* Ta4WRu [P4/mmm]: GGA-PBEsol (remark: without LO-TO splitting) highest phonon wavenumber at q = 0 (without LO–TO splitting) 206 1/cm